## Ge(111), with one F on each top Ge atom, etch step (*Ge)3GeF + MeOH(g) → (*Ge)3Ge(OCH3) + HF(g) (MeOH replacing F), 1.25 nm² cell
transition-state theory on HSE06-D3(BJ)//r2SCAN+rVV10 results
remark: r2SCAN+rVV10 missed its lab check on barriers
base-10 logarithm of the forward rate per unoccupied site in s⁻¹, from the gas at 1 Torr, 25 °C: 1.1
base-10 logarithm of the forward rate per unoccupied site in s⁻¹, from the gas at 1 Torr, 250 °C: 0.9
base-10 logarithm of the forward rate per unoccupied site in s⁻¹, from the gas at 1 Torr, 600 °C: 1.0
log10 of the surface reaction rate constant in s⁻¹ at 25 °C, from the adsorbed state: 4.9
log10 of the surface reaction rate constant in s⁻¹ at 250 °C, from the adsorbed state: 8.1
log10 of the surface reaction rate constant in s⁻¹ at 600 °C, from the adsorbed state: 9.9

## beta-Si3N4, silicon-site germanium complexed with silicon-site phosphorus, charge 0, spin 1/2, about C1 symmetry, nucleus: N with 1 P at 1.57 Å, 1 Si at 1.72 Å and 1 Ge at 2.02 Å, 2.02 Å from the atom with the most spin
DFT-HSE06 results
remark: this charge is never the stable one
spin-up minus spin-down p occupation in the atom's PAW sphere: 0.070 electrons

## OH-terminated anatase TiO2(001) (4.7 terminal OH nm⁻²), I atom (bonded to Ti of the surface) of reacted SiH2I2 (split into H2ISi (on O) and I (on Ti)), adsorption density 0.78 nm⁻²
HSE06 ΔSCF on r2SCAN+rVV10 geometries results
remark: not checked against measurements; the real surface's full reconstruction is left out; other products may be lower
ΔBE(I 3d5/2) vs. I bonded to Si in SiH2I2(g): -2.44 eV

## hydroxylated (0001) surface of wurtzite ZnO with 5.6 bridging OH groups per nm², N atom (in C8H24N4Ta; bonded to 2 C and Ta, and to Zn of the surface) of the adsorbed product of the step O-H* + Ta(NMe2)5 → O-Ta(NMe2)4* + HNMe2, adsorption density 0.92 nm⁻²
r2SCAN ΔSCF on r2SCAN+rVV10 geometries results
remark: its lab check passed, but had no case like this; the slab has an unscreened polarization field; the slab's own field lowers the top's lines by roughly 0.2 eV against the substrate's; the product may have lower forms
E_B(N 1s) (adsorbate-free surface E_vac = 0, calibrated to one experimental line): 400.92 eV

## gas-phase abstraction MoH2(EtCp)2 + NH2 → MoH(EtCp)2 + NH3
ωB97M-V//ωB97X-D3(BJ) results
Eckart tunnelling correction κ for the highest-energy TS at 100 °C: 1
Eckart tunnelling correction κ for the highest-energy TS at 200 °C: 1
Eckart tunnelling correction κ for the highest-energy TS at 300 °C: 1
Eckart tunnelling correction κ for the highest-energy TS at 400 °C: 1

## Si2N2O [Cmc2_1], Si2N2O-type (a > b > c), shear in the [010] direction on the (001) plane, remaining stresses relaxed to zero
DFT-r2SCAN results
remark: on a k-mesh that may miss the band edges
calculated bandgap under a shear strain of 17.5%: 4.29 eV
calculated bandgap under a shear strain of 21%: 3.84 eV
calculated bandgap under a shear strain of 22.8%: 3.62 eV
calculated bandgap under a shear strain of 23.2%: 3.56 eV
calculated bandgap under a shear strain of 23.6%: 3.52 eV
calculated bandgap under a shear strain of 24.1%: 3.48 eV

## second intermediate in the aqueous cleavage of the Si-N bond of Si(NHSiH3)(NH2)2-NH2 (a cluster model of silicon nitride) by OH⁻ with N(CH3)4⁺, 3 further explicit waters, etchant at 1 mol/L, its parts already together, associative path; at this point: adduct
B3LYP-D4/C-PCM results
internuclear distance of the scissile Si–N bond to the leaving group: 1.768 Å
new Si–O bond length: 1.762 Å
angle between the newly formed bond and the leaving-group bond: 94 °

## SiCl4* → SiCl3* + Cl* step on CsCl-type RuSi(110) with Ru/Si termination and a PF3 precoverage of 3.1 nm⁻², surface cell area 0.97 nm²
harmonic transition-state theory on optB88-vdW//rev-vdW-DF2 results
remark: the same calculation in rev-vdW-DF2 missed its lab check on clean surfaces' barriers; DFT didn't follow the whole path; may be too fast, as any rise to the separated fragments isn't counted
200 °C forward rate constant, log10(k/s⁻¹): 1.3
300 °C forward rate constant, log10(k/s⁻¹): 3.2
400 °C forward rate constant, log10(k/s⁻¹): 4.5
base-10 logarithm of the reaction probability per incident gas molecule at 300 °C, if not blocked by the layer: -7.7

## polar orthorhombic (Pca21) ZrO2 with Se on 3.12% of the anion sites, stress-free Zr32O62Se2 supercell, uniform polarization switching with interchange of the polar and nonpolar layers
DFT (LDA) results
remark: not checked against measurements
activation barrier for ferroelectric switching: 100.2 meV per formula unit
relative energy of the reversed state (initial state = 0, dopants not redistributed): 46.0 meV per formula unit
half the switched polarization along c: 62.1 μC/cm²

## Ni2Si [Pnma], silicon-site silver, rich limits from the elemental reference phases or the onset of spontaneous vacancy formation, neglecting secondary compound phases
RPBE on r2SCAN geometries results
remark: not checked against measurements
defect formation energy of dissolved Ag, Ni-rich chemical potentials, bulk Ag reference: 0.74 eV
defect formation energy of dissolved Ag, Si-rich chemical potentials, bulk Ag reference: 2.29 eV

## amorphous InGaO_x (In/Ga = 2/1), In atom (bonded to 5 O and 1 H; to 6 O without the defect; 2.00 Å from the defect) at interstitial H (charge -1; as H on metal; nearest metals In at 2.0 Å, In at 2.0 Å, Ga at 3.0 Å, Ga at 3.2 Å and In at 3.5 Å)
LAK on r2SCAN geometries results
remark: such values missed their lab check, which had only other elements; a learned potential made the glass; usually not the lowest form at this charge; includes a lasting rearrangement of the glass
¹¹⁵In C_Q: 203 MHz

## CuAu-I ordered InGaAs2 [P-4m2], Be on Ga's site next to a vacancy of As, an ordered alloy, in its lowest form at each charge
DFT-HSE06 results
remark: not checked against measurements
lowest principal elastic dipole moment at charge 0 (positive sign: defect expands the lattice): -17.3 eV
median of the three elastic dipole tensor eigenvalues for the defect with charge 0 (positive when the crystal tends to expand): -6.9 eV
P_1 in the 0 charge state (elastic dipole principal values ordered P_1 ≥ P_2 ≥ P_3, positive for dilatation of the crystal): -1.6 eV

## InP, indium-site tantalum, total magnetic moment 0 μB for q = +2 and 1 μB for q = +1
DFT-r2SCAN results
remark: such values missed their lab check
emission bandwidth at 0 K for electron capture by a center of charge +2: 0.13 eV
0 K emission peak width (FWHM) for capture of a VBM hole by the +1 charge state: 0.13 eV

## aqueous cleavage of the Si-N bond of Si(SiH3)2(NH2)-NHSiH3 (a cluster model of silicon-rich nitride) by F⁻, 3 additional explicit H₂O, etchant at 1 mol L⁻¹, associative reaction path
ωB97M-V/C-PCM//B3LYP-D4 results
remark: this method missed its lab check; no saddle was found, so a constrained structure stands in for it
ΔG(TS3, Si–N cleavage) vs. separated reactants at 25 °C: 81.3 kJ/mol

## beta-Ga2O3 [C2/m], Be on Ga's site next to Ge on Ga's site, charge +1, spin 1/2, on the Ga site with 4 O at a mean 1.84 Å and the Ga site with 4 O at a mean 1.84 Å, about C1 symmetry, nucleus: O with 1 Be at 1.60 Å and 2 Ga at 1.84 to 1.95 Å, 2.65 Å from the atom with the most spin
PBEsol on HSE06 geometries results
isotropic hyperfine parameter a for ¹⁷O: -6.00 MHz
anisotropic part b of the ¹⁷O hyperfine interaction (A∥ = a_iso + 2b): -16.2 MHz
e²qQ/h for ¹⁷O: 4.15 MHz
net spin within the atom's Voronoi cell: 0.104 electrons

## bare monoclinic HfO2(001) in a rearranged form, recoil ejection of Hf from the surface, kick along the outward normal to the Hf atom, which has 5 Hf-O bonds to the surface and lies 0.92 Å below the highest atom, 1.06 nm² cell at 0 K, one trajectory after a recoil of 15.09 eV, the departing fragment being the kicked atoms with any ligands that hung on them, less any that have broken away
r2SCAN molecular dynamics results
remark: may be off, as the trajectory didn't conserve energy well
restoring force on the departing fragment at 14.41 fs: 5.34 eV/Å
restoring force on the departing fragment at 26.91 fs: 4.86 eV/Å
restoring force on the departing fragment at 43.64 fs: 3.36 eV/Å
restoring force on the departing fragment at 61.62 fs: 4.11 eV/Å
restoring force on the departing fragment at 79.62 fs: 4.69 eV/Å
restoring force on the departing fragment at 104.89 fs: 3.99 eV/Å

## Cl-terminated Ge(001)-(2×1), reaction BH3(g) + Cl* → BH2* + HCl(g) (exchange with a surface group; the two bonds swap partners) at a surface Sn atom next to Ge, 2.56 nm² surface cell
r2SCAN+rVV10 results
remark: not checked against measurements
adsorption energy before reaction (negative if bound): -0.60 eV
overall reaction energy, from separated reactants to separated products: 0.24 eV

## SiO2(101) (α-cristobalite, single SiOH: 4.9 nm⁻²), In atom (bonded to 3 I, and to O of the surface) of intact adsorbed InI3, adsorption density 0.61 nm⁻²
HSE06 ΔSCF on r2SCAN+rVV10 geometries results
remark: not checked against measurements
shift in In 3d5/2 core ionisation energy relative to indium attached to 3 I in InI3 gas: -1.08 eV

## Pca2₁ HfO2 with Si on 3.12% and Sn on 3.12% of the cation sites, no applied stress, one quasirandom Hf30SiSnO64 supercell, lowest-energy route found for polarity inversion of 32 f.u., path unconstrained
HSE06 on r2SCAN+rVV10 geometries results
calculated E_gap (at the transition state): 5.66 eV

## wurtzite Al0.67Sc0.33N(0001) film sandwiched between Ti-terminated TiN(111) electrodes under short-circuit conditions, 8 cation planes thick, ordered alloy with zigzag chains of the rarer cation, rock-salt TiN strained to fit the film, single domain, with Al in place of the metal of the electrode's first plane at its top interface, polarized away from the top interface, at the interface that the polarization points toward
r2SCAN+rVV10 results
remark: not checked against measurements; the electrode is strained by up to 5.6%; an interface reacted
height of the first electrode layer above the film's outermost cations: 2.58 Å
buckling of the first electrode layer: 0.26 Å
QTAIM charge per unit area on the closer half of the electrode: 0.14 e/nm²
avg. Bader charge, outermost film N: -2.23 e
maximum vertical offset Δz of the film's N from its outermost cations (positive toward the electrode): -0.51 Å

## single Nb adatom at a triangular-microfacet step edge (B step) on the (111) face of Cu
transition-state theory on RPBE with r2SCAN+rVV10's prefactor results
remark: the same calculation in r2SCAN+rVV10 missed its lab check on barriers; the adatom is metastable, as it's lower once it enters or rearranges the surface; functionals disagree on its spin; the prefactor is assumed, and may be tenfold off; only a scale, as the barrier is under 3 kT
rate constant k(25 °C) per path for descent of the step by the exchange mechanism: 1e+12 s⁻¹
rate constant k(100 °C) per path for descent of the step by the exchange mechanism: 1.1e+12 s⁻¹
rate constant k(250 °C) per path for descent of the step by the exchange mechanism: 1.1e+12 s⁻¹
rate constant k(400 °C) per path for descent of the step by the exchange mechanism: 1.2e+12 s⁻¹

## HfC [Fm-3m], vacancy-mediated migration of niobium, Hf-site substitutional–vacancy pair, vacancy also on the Hf site
optB86b-vdW on r2SCAN geometries results
remark: not checked against measurements
solute–vacancy binding energy (positive = attractive): 0.23 eV

## reaction Sc(MeCp)3* → Sc(MeCp)2* + (MeCp)* on Al/Sc-terminated Al3Sc(111) precovered with 10.3 Sc per nm², surface cell area 2.03 nm²
r2SCAN+rVV10//rev-vdW-DF2 results
remark: the same calculation in rev-vdW-DF2 missed its lab check on clean surfaces' barriers; a lower path, on which other bonds change too, may exist; no saddle, as the path falls straight to the products; a reactant or product has no intact minimum
E_max(proposed path) − E(gas-phase reactant): -4.34 eV

## Ta [Im-3m], N bound to a monovacancy, vacancies in thermal equilibrium, N2 partial pressure of 1 bar, neglecting compound formation
RPBE on rescaled r2SCAN geometries results
remark: not checked against measurements
base-10 logarithm of the solid solubility of nitrogen at 100 °C in atoms per matrix atom: -8.6
base-10 logarithm of the solid solubility of nitrogen at 400 °C in atoms per matrix atom: -6.2
base-10 logarithm of the solid solubility of nitrogen at 800 °C in atoms per matrix atom: -5.0

## dimerized Si(100) (2×1) with a single H chemisorbed on every dimer atom, one impact of a neutral 5 eV H atom, incident at 0° to the surface normal, trajectory 1.92 Å and 0.14 Å from two Si atoms at depths of 1.2 Å and 2.5 Å below the top respectively, 0 K slab, snapshot at peak projectile force
RPBE on r2SCAN geometries results
remark: not checked against measurements; one trajectory, not a mean
potential energy referenced to the undisturbed surface and a distant projectile: 4.75 eV

## alpha-Al2O3 [R-3c], interstitial Mo, net spin 2 μB at charge +2 and 1 μB at charge +1
r2SCAN + one-dimensional multiphonon theory with HSE06 coupling results
remark: from an extrapolated curve; other routes probably dominate; such values missed their lab check badly, and real capture can be far faster
direct multiphonon electron capture cross-section at 300 K, charge state +2: 3.3e-19 cm²

## gas-phase reaction CrCp2 + H2O → CrCp(OH) + CpH
CCSD(T)//PBE0-D3(BJ) results
remark: not checked against measurements; a ground state's spin is unsure; the program warned about an electronic state
ΔH_rxn at 298 K: 123.1 kJ/mol

## MgO, magnesium-site silver, charge 0, spin 1/2, about D4h symmetry, nucleus: Mg with 6 O at 2.08 to 2.10 Å, 4.22 Å from the atom with the most spin, mean of 2 alike
DFT-HSE06 results
remark: the isotropic part lacks core polarization
isotropic hyperfine constant a(²⁵Mg): -2.44 MHz
axial component b of the ²⁵Mg hyperfine tensor (A_∥ = A_iso + 2b): -0.48 MHz

## SiC [F-43m], in tension along [210], other stresses relaxed
DFT-r2SCAN results
strain energy at 30% tensile strain: 789.3 meV/atom
strain energy at 32.5% tensile strain: 877.3 meV/atom
strain energy at 35% tensile strain: 962.9 meV/atom

## LaAlO3 (amorphous), one H2O molecule, most favorable site in one cell, center to nearest glass atom 2.41 Å before insertion, shortest contact after insertion 1.53 Å for H–O
r2SCAN+rVV10 results
remark: not checked against measurements; a learned potential made the glass; for the intact gas, which may also react with the glass
ΔE_sol (free gas → dissolved state, negative if exothermic): -1.14 eV
zero-point energy correction to the solution energy: 0.10 eV

## bilayer of MoSiGeN4 (N-Ge-N-Mo-N-Si-N from the bottom) on MoSiGeN4 (N-Si-N-Mo-N-Ge-N from the bottom) in AbBcBbA BcCaCcB stacking, sites labeled bottom to top, uppercase for anions and lowercase for cations
r2SCAN+rVV10 results
remark: not checked against measurements
absolute Γ-point VBM position (referenced to the vacuum above): -5.116 eV
layer 1 contribution to the VBM (layers counted from the bottom): 69 %
layer 2 contribution to the VBM (layers counted from the bottom): 31 %
CBM energy at the K point referenced to the top-surface vacuum level: -3.806 eV
fraction of the CBM state localized on layer 1 from the bottom: 0.00 %
fraction of the CBM state localized on layer 2 from the bottom: 100 %

## amorphous Ru37Ta37N26 with one Ru atom replaced by Zn, arithmetic mean over sites
DFT-r2SCAN results
remark: not checked against measurements; a learned potential made the glass; only 2 sites gave a value
E_sub with μ_Zn and μ_Ru set to the bulk elements: 0.35 eV